Calculated properties

[r2SCAN] CoPSe(001) surface (P2_13), 5.5 Å film: average nearest-neighbor distance = 2.212 angstrom, film thickness measured between the outermost atomic centers = 3.847 angstrom, minimum distance between any two atoms = 2.164 angstrom
[HSE03] BaSrPt(11-20) surface (P3m1), 11.0 Å film (remark: doubtful: it includes the strain energy of another functional's geometry): surface energy = 0.51 J/m^2
[SCAN] GeSb2Te4 (Pbam), neutral Te interstitial, 28-atom cell, from the pure elements (remark: doubtful: it includes the strain energy of another functional's geometry): formation enthalpy = 0.45 eV
[HISS] ordered Sn0.2Ge0.8S0.2Se0.8 (Cm): calculated largest spacing between adjacent energy levels near the Fermi level = 0.440 eV, calculated ε(lowest unoccupied) − ε(highest occupied) = 0.440 eV
[r2SCAN] Y3NbRu4 (P4/mmm), Co substituting for Ru (8-fold site), 1 in 16: ΔE_sub = 0.60 eV
[PBEsol] ScNbGe (I4/mmm), (001) surface, 14.8 Å film: surface energy = 1.09 J/m^2
[HSE06+D3(BJ)] HfSnS3Se (P-1), Cl_S (site 1 of 3), 1 in 12 (remark: doubtful: it includes the strain energy of another functional's geometry): ΔE_sub = 0.24 eV
[MACE-MPA-0 (machine-learned potential)] HfNi2Si2 (I4/mmm), Bi_Ni, 1 in 10: ΔE_sub = 4.75 eV
[rev-vdW-DF2] ordered K0.5Li0.5CuCl2(001) surface (I222), 8.0 Å film (remark: doubtful: the result may owe much to the strain of another method's geometry): EA = 3.23 eV
[LDA] Ba3Mg6Cu2AgIn3 (Fmm2): electronic DOS in a window of about ±0.4 eV centered on the Fermi energy = 0.615 states/eV per atom
[r2SCAN] AlB2N3 (P6_3/mcm), 2D sheet, 3 layers: EA = 1.64 eV
[r2SCAN] Pd2Ni (I4/mmm): electronic DOS in a window of about ±0.2 eV centered on the Fermi energy = 0.942 states/eV per atom, ⟨v_F⟩ = 3.925 10⁵ m/s, spin polarisation of the electronic states near the Fermi level = -72.44 %, highest spin moment of any atom = 1.015 μ_B